## Mg3TiO2(BO3)2 (space group Pmc21, no. 26)
a search for hops corrected in HSE06 (with a learned potential, which alone relaxed some or all structures) results
migration barrier for interstitial H along the easiest path, by HSE06: 0.079 eV

## Li2Ba2CeO5 (space group C2/m, no. 12)
HSE06 (on a learned potential's structures, which DFT didn't relax again where its forces were small, with any size correction from that potential's own relaxations, and in HSE06's lattice) results
migration barrier for interstitial H along the easiest path, by HSE06: 0.497 eV

## Y5Nb2O12 (space group C2/m)
a search for hops corrected in HSE06 (with a learned potential, which alone relaxed some or all structures) results
migration barrier for interstitial H along the easiest path, by HSE06: 0.899 eV

## calcite-type MgCO3
HSE06 (on a learned potential's structures, which DFT didn't relax again where its forces were small, with any size correction from that potential's own relaxations, and in HSE06's lattice) results
migration barrier for interstitial H along the easiest path, by HSE06: 0.682 eV

## calcite-type ScBO3
a search for hops corrected in HSE06 (with a learned potential, which alone relaxed some or all structures) results
migration barrier for interstitial H along the easiest path, by HSE06: 0.845 eV

## Na2MnSnO4 (space group P2/m, no. 10), ion: H, by: interstitial, directions: 1
a search for hops corrected in HSE06 (with a learned potential, which alone relaxed some or all structures) results
migration barrier for interstitial H along the easiest path, by HSE06: 0.36 eV

## SrZrO3 (space group Cmcm, no. 63)
a search for hops corrected in HSE06 (with a learned potential, which alone relaxed some or all structures) results
migration barrier for interstitial H along the easiest path, by HSE06: 0.456 eV

## CaV2O5 (space group Pmmn, no. 59)
HSE06 (on a learned potential's structures, which DFT didn't relax again where its forces were small, with any size correction from that potential's own relaxations, and in HSE06's lattice) results
migration barrier for interstitial H along the easiest path, by HSE06: 0.376 eV

## cubic LaAlO3 (space group Pm-3m, no. 221)
HSE06 (on a learned potential's structures, which DFT didn't relax again where its forces were small, with any size correction from that potential's own relaxations, and in HSE06's lattice) results
migration barrier for interstitial H along the easiest path, by HSE06: 0.262 eV

## CaGeO3 perovskite (space group Pnma, no. 62)
a search for hops corrected in HSE06 (with a learned potential, which alone relaxed some or all structures) results
migration barrier for interstitial H along the easiest path, by HSE06: 0.458 eV

## CaTiO3 (space group R-3, no. 148)
HSE06 (on a learned potential's structures, which DFT didn't relax again where its forces were small, with any size correction from that potential's own relaxations, and in HSE06's lattice) results
migration barrier for interstitial H along the easiest path, by HSE06: 0.856 eV

## ScPO4 (space group Pnma, no. 62), ion: H, by: interstitial, directions: 1
a search for hops corrected in HSE06 (with a learned potential, which alone relaxed some or all structures) results
migration barrier for interstitial H along the easiest path, by HSE06: 0.249 eV

## Sr2GaTaO6 (space group I4/m, no. 87)
a search for hops corrected in HSE06 (with a learned potential, which alone relaxed some or all structures) results
migration barrier for interstitial H along the easiest path, by HSE06: 0.439 eV

## Ho2Sn2O7 (space group Fd-3m), ion: H, by: interstitial, directions: 1
a search for hops corrected in HSE06 (with a learned potential, which alone relaxed some or all structures) results
migration barrier for interstitial H along the easiest path, by HSE06: 0.568 eV